Calculated properties

1. ordered MgSn0.5Ge0.5N2 (Pc), Mg-site Cu (site 1 of 2), doped with 12.5% copper: r²SCAN net spin moment of the cell 1 μB, largest spin moment on one atom 0.548 μB
2. MnAu14Ge (Amm2), neutral vacancy on the Au sublattice (site 4 of 7), periodic cell with 32 atoms: HSE (remark: doubtful) net spin moment of the cell 8.77 μB
3. MgZn2S2Se (Cm), Mg-site Ag, site fraction 1/6: PBEsol+D3 (remark: doubtful: the moment doesn't fit the electron count, so bands are partly filled on this k-mesh) net spin moment of the cell 0.714 μB, largest spin moment on one atom 0.146 μB
4. MgZn2Se2Te (P21), neutral H in an interstitial position, periodic cell with 24 atoms: DFT-LDA (remark: doubtful) net spin moment of the cell 0.001 μB, largest spin moment on one atom 0.000 μB
5. NaAgF2 (R-3m), Hg substituting for Na, 1 in 7: optPBE-vdW (remark: doubtful) net spin moment of the cell 0.409 μB, largest spin moment on one atom 0.122 μB
6. Mn3PtS8 (R-3m), neutral S vacancy (next to 2 Mn and 1 Pt), 24-atom cell: PBEsol0 net spin moment of the cell 18 μB, largest spin moment on one atom 3.745 μB
7. La2W2O9 (P-1), W-site Ta (5-fold site), site fraction 1/4: optB88-vdW net spin moment of the cell 0.999 μB, largest spin moment on one atom 0.400 μB
8. Cs2MgCrH6 (P-3m1), neutral Cs self-interstitial, periodic cell with 30 atoms: TASK net spin moment of the cell 7.007 μB, largest spin moment on one atom 2.363 μB